First-principles data

1. copper dialuminide (CuAl2) (space group #140), diffusion of interstitial Br, at the highest saddle for diffusion along [001], Br next to 5 Al, host Al displaced off the lattice sites: DFT-r2SCAN vibrational quantum of Br for the lower of two modes orthogonal to the reaction coordinate (rigid host) 13 meV, upper local-mode energy ħω_⊥ of bromine transverse to the path (frozen host) 26 meV
2. iridium (Ir) (space group #225), Br trapped at a vacancy, Br adjacent to 12 Ir: DFT-r2SCAN energy quantum of the softest of the three localised bromine vibrations with the host held fixed 7 meV, ħω_2 of Br in the frozen host (ω1 ≤ ω2 ≤ ω3) 9 meV, highest Br vibrational frequency ħω in the rigid-lattice approximation 16 meV